Simulation summary

formula	space group	case	method	remark	result
gas-phase reaction InMe2(tBu) → InMe2 + tBu	-	-	r2SCAN-D4//PBE0-D3(BJ)	not checked against measurements	bond dissociation enthalpy at 298 K 181.3 kJ/mol
rearranged form of α-cristobalite SiO2(101) with NH2	-	recoil ejection of H from the surface, 1.63 nm² slab at 0 K, outermost H launched along the outward normal, 1 bond to substrate N	RPBE on r2SCAN geometries	not checked against measurements	frozen-atom removal energy (to take neutral H far away with every atom frozen) 5.01 eV
amorphous Al2O3 with 7.2 OH per nm²	-	reaction SiCl4 → SiCl3* + Cl*, 1.11 nm² cell	rev-vdW-DF2//r2SCAN+rVV10	not checked against measurements; a product has no bond to the surface, and might desorb; one patch of a glass that a learned potential made; other bonds change too; the slab has a lower form	reaction energy (from the separated reactants to the adsorbed products, with the surface annealed) -0.89 eV
CH3N(CH3)CH2C(CH3)O/Ni(111) adsorption system	-	-	detailed balance with unit sticking on rev-vdW-DF2	this method missed its lab check on binding energies	log10 of the desorption rate constant in s⁻¹ (200 °C) 3.7; log10 of the desorption rate constant in s⁻¹ (300 °C) 6.5; log10 of the desorption rate constant in s⁻¹ (400 °C) 8.5
amorphous InGaZnO4 of low density (4.75 g/cm³)	-	Zn atom (bonded to 4 O; 2.27 Å from the defect) at interstitial H (charge -1; as a hydroxyl; nearest metals Zn at 2.3 Å, Ga at 2.3 Å, In at 2.6 Å, In at 2.8 Å and In at 2.8 Å)	DFT-r2SCAN	not checked against measurements; a learned potential made the glass; it may ionize in a larger cell; metals trap two of the electrons, and in HSE06 such forms are almost never as stable as charge +1; includes a lasting rearrangement of the glass; without the cell's charged background, about 0.2 eV higher per unit of positive charge; with the core hole its sign may differ	initial-state Zn 1s binding-energy shift (relative to its element's mean in the defect-free film) -0.50 eV; initial-state Zn 1s binding-energy shift (relative to the same atom without the defect) -0.72 eV
SiHCl3 adsorbed on bare Si(100), with buckled dimers (p(2×2))	-	coverage 0.85 per nm², intact	r2SCAN+rVV10	at best metastable, as a reacted form is lower in r2SCAN+rVV10	net Bader charge on the adsorbate -0.02 e; vacuum level shift on adsorption -0.28 eV
the gas-phase dissociative electron attachment e⁻ + SiCl3Br → SiCl2Br⁻ + Cl	-	-	r2SCAN-D4//ωB97X-D3(BJ)	not checked against measurements	thermochemical threshold energy at 0 K 1.70 eV
a-In–Ga–Zn–O with cation ratio In:Ga:Zn = 3:1:1	-	Zn atom (bonded to 4 O at 1.88 to 2.09 Å), defect-free, melt-quenched sample 1	DFT-r2SCAN	such values missed their lab check; a learned potential made the glass	quadrupole coupling C_Q of ⁶⁷Zn 21.2 MHz; field-gradient asymmetry η 0.18
the reactant complex of the gas-phase reaction MoCl5 + Si(NH2)4 → Mo(NH2)Cl4 + SiCl(NH2)3	-	doublet; second reactant: a molecular model of an amino group; surface modeled: silicon nitride	ωB97M-V//ωB97X-D3(BJ)	not checked against measurements	enthalpy at 298 K relative to the separated reactants -112.7 kJ/mol
surface-bound cyclo[CH(SiCl3)CHCHCHCH] on the Si-terminated RhSi(011) slab (MnP-type bulk cell with b < a < c)	-	-	rev-vdW-DF2	this method missed its lab check	adsorption energy (negative if bound) -1.74 eV; formation energy (against HCl(g), SiH4(g), CH4(g) and H2(g)) 1.70 eV
a-HfO2/a-SiO2 stack	-	Hf atom (bonded to 7 O at 2.04 to 2.25 Å; 6.1 Å into the amorphous HfO2 from the interface) in a stack	DFT-HSE06	one small model of the interface	intrinsic-atomic-orbital (IAO) charge of Hf (ground state) 1.58 e
the reaction SiH2N(C(CH3)(NCH3))(CH3)* → SiHN(C(CH3)(NCH3))(CH3)* + H* on Co/Si-terminated CoSi(100)	-	-	harmonic transition-state theory on r2SCAN+rVV10//rev-vdW-DF2	the same calculation in rev-vdW-DF2 missed its lab check on barriers; the slab's lower magnetic state isn't used	log10 of the forward rate constant in s⁻¹ (200 °C) 10.9; log10 of the forward rate constant in s⁻¹ (300 °C) 11.4; log10 of the forward rate constant in s⁻¹ (400 °C) 11.7; log10 of the backward rate constant in s⁻¹ (300 °C, per site at unit coverages) 13.1
cyclo[C(CCH)CCHCHCHCH]* on Mo(110)	-	-	RPBE//rev-vdW-DF2	the same calculation in rev-vdW-DF2 missed its lab check	formation energy (against CH4(g) and H2(g)) 9.04 eV
bare ruthenium(0001)	-	H2 adsorbed, supercell area of 1.01 nm²	optB88-vdW//r2SCAN+rVV10	not checked against measurements; the adsorbed molecule has a nearly broken bond	molecular adsorption energy (negative if bound) -0.43 eV
decomposition of chemisorbed or physisorbed NH2CH2CH2N to surface-bound NHCH2CH2N and H on Al/Ni-terminated NiAl(110)	-	-	optB88-vdW//rev-vdW-DF2	the same calculation in rev-vdW-DF2 missed its lab check	activation barrier from the adsorbed reactant 1.07 eV
gas-phase DEA reaction AsO2H + e⁻ → AsO2⁻ + H	-	-	CCSD(T)//ωB97X-D3(BJ)	not checked against measurements	thermochemical threshold energy at 0 K -1.01 eV
2H-WS2 (P63/mmc) substitutionally doped with vanadium to 7.7×10²⁰ cm⁻³ (4.17% of the tungsten sites)	-	bulk layered compound, periodic impurities in the neutral charge state, lattice vectors from r2SCAN+rVV10 before doping, SOC off	TASK on r2SCAN+rVV10 geometries	not checked against measurements	Fermi level below the valence band edge (undoped host with as many holes in jellium) 0.440 eV
an isolated pair of neutral Sr and Ag atoms	-	lowest electronic state found, relative to the separate atoms	scalar-relativistic CCSD(T)	not checked against measurements	interaction energy (1 Å apart) 202.5 eV; interaction energy (1.1 Å apart) 128.4 eV; interaction energy (1.2 Å apart) 83.24 eV; interaction energy (1.3 Å apart) 54.78 eV; interaction energy (1.4 Å apart) 36.39 eV; interaction energy (1.5 Å apart) 24.28 eV
a free-standing (100) film of 6 cation layers cut from antipolar orthorhombic (Pbca) Hf0.5Zr0.5O2	-	indexed on a 10.0 × 5.2 × 5.1 Å cell, Hf and Zr in alternate planes, 2×1 cell, bare	r2SCAN+rVV10	not checked against measurements	effective coordination number in cation layer 1 (counted from the surface, mean of both faces) 5.1; effective coordination number in cation layer 2 (counted from the surface, mean of both faces) 6.5; effective coordination number in cation layer 3 (counted from the surface, mean of both faces) 6.8
Ir	Fm-3m	under a constant hydrostatic pressure of 8 GPa, in tension along [100], other stresses relaxed, stress and strain counted from the hydrostatic state	DFT-r2SCAN	-	lowest phonon frequency (over a small supercell's wavevectors without the translations, negative if imaginary, at 7.5% tensile strain) 2.33 THz; lowest phonon frequency (over a small supercell's wavevectors without the translations, negative if imaginary, at 10% tensile strain) 1.68 THz
the aqueous equilibrium [In(H2O)6]³⁺ + HPO4²⁻ ⇌ [In(HPO4)(H2O)5]⁺ + H2O	-	ligand, in any protonation state: phosphate	DLPNO-CCSD(T)/CBS//B3LYP-D4 plus ωB97M-V/SMD solvation with no outer waters	the same calculation in ωB97M-V/SMD missed its lab check; the method's mean absolute error on like measurements is 9.5 log units	log10 of the binding constant at 25 °C 22.6
*CH2CH → *C2H2 + *H over Rh(211)	-	-	RPBE//rev-vdW-DF2	not checked against measurements	reaction energy (each species adsorbed separately) -0.11 eV
reduction half-reaction [VO(OH)(H2O)4]⁺ + H⁺ + e⁻ ⇌ [V(OH)2(H2O)4]⁺ in aqueous solution	-	-	LC-ωPBE-D3(BJ)/SMD//B3LYP-D4 with no outer waters	the same calculation in ωB97M-V/SMD missed its lab check; the method's mean absolute error on like measurements is 0.44 V	standard reduction potential vs SHE 0.59 V
gas-phase reaction SiBr3N(CH3)2 → SiBr3NCH3 + CH3	-	-	optB88-vdW//PBE0-D3(BJ)	-	reaction enthalpy at 298 K 341.1 kJ/mol
decomposition of chemisorbed or physisorbed Al(CH3)2F to surface-bound Al(CH3)2 and F on Al/Rh-terminated RhAl(110)	-	-	optB88-vdW//rev-vdW-DF2	the same calculation in rev-vdW-DF2 missed its lab check; the top lies below the separated reactants or products	activation barrier from the adsorbed reactant 0.77 eV; energy of the transition state relative to the gas-phase reactant -0.91 eV
gaseous RuCl3Br⁺	-	doublet, cation of: bromotrichlororuthenium	PBE0-D3(BJ)//ωB97X-D3(BJ)	-	electronic energy of the quartet relative to the doublet 0.22 eV
the aqueous cleavage of the Si-Si bond of SiHF2-SiH3 (a cluster model of silicon) by HF2⁻	-	3 further explicit waters, etchant at 1 mol/L, associative path	r2SCAN-D4/SMD//B3LYP-D4	this method missed its lab check; the change with temperature is unreliable	log10 of the Eyring rate per bond in s⁻¹ (80 °C, 1 mol/L of etchant) 4.3
an O vacancy with added 2 H near the interface of amorphous SiO2 on amorphous InGaZnO4 (model 2)	-	1.3 Å into the amorphous InGaZnO4 from interface 2	DFT-r2SCAN	one site in one model; the glass itself may hold the carrier; the passivant doesn't stay bonded at the defect; an unsure charge correction; the same calculation in HSE06 missed its lab check	transition level above valence band of amorphous InGaZnO4 (+4/+2) 1.42 eV
reaction Ti(CH3)2Cp2(g) + Si2H6(g) → TiSi2(s) + 2 CpH(g) + C2H4(g) + 3 H2(g)	-	-	RPBE//rev-vdW-DF2	this method missed its lab check, putting depositions too far uphill	electronic reaction energy 0.41 eV; reaction free energy with each gas at 1 bar (200 °C) -2.19 eV; reaction free energy with each gas at 1 bar (300 °C) -2.69 eV; reaction free energy with each gas at 1 bar (400 °C) -3.18 eV
ferroelectric orthorhombic phase of ZrO2 with 6.25% Ce on cation sites, the dopants filling neighbouring cation layers perpendicular to [010] one after another	-	zero stress, Zr30Ce2O64 supercell, single domain, axis 1 ∥ long axis, axis 3 ∥ P (fluorite reference)	DFT-r2SCAN	not checked against measurements	piezoelectric constant d33 -2.5 pm/V; piezoelectric constant d31 -3.7 pm/V; piezoelectric constant d32 -3.0 pm/V; piezoelectric constant d15 -3.4 pm/V; piezoelectric constant d24 8.8 pm/V; piezoelectric constant d33,f of a clamped film (along c) -4.51 pm/V
gaseous BCl3(OMe2)	-	name: trichloro(dimethyl ether)boron	ωB97X-D3(BJ)	-	shortest B-Cl distance (center to ligand) 1.815 Å; longest B-Cl distance (center to ligand) 1.827 Å; B-O distance 1.622 Å; smallest Cl-B-Cl angle 112 degrees; largest Cl-B-Cl angle 113 degrees; smallest Cl-B-O angle 105 degrees
aqueous reaction of water with the Nb2O5 model cluster NbO(OH)2-ONbO(OH)2 that breaks the Nb–O bond	-	neat H₂O, hydrolytic route, 3 added explicit H₂O	ωB97M-V/SMD//B3LYP-D4	this method missed its lab check; includes the metal's uptake of water; the metal may hold too few waters; forms with a further bridge, which can be much lower, were left out	Gibbs energy of the reactant complex relative to the separated reactants (25 °C) -17.9 kJ/mol; Gibbs energy of the transition state relative to the separated reactants (Nb-O breaks, 25 °C) 35.0 kJ/mol; Gibbs energy of the product complex relative to the separated reactants (25 °C) 25.6 kJ/mol